DFT results

monoclinic HfO2 (space group P21/c), Si on Hf's site next to Sr on Hf's site, charge -1, spin 1/2, about C1 symmetry, nucleus: O with 3 Hf at 2.05 to 2.12 Å, 2.68 Å from the atom with the most spin by HSE06 (remark: this charge is never the stable one) => isotropic ¹⁷O hyperfine constant A_iso -4.80 MHz, uniaxial hyperfine constant b of the oxygen-17 nucleus (A∥ = a + 2b) -3.16 MHz, ¹⁷O NQCC -0.76 MHz, electric field gradient asymmetry parameter 0.60, net unpaired spin inside the atomic Voronoi polyhedron 0.017 electrons, net s-electron spin within the atom's projector augmented-wave sphere 0.001 electrons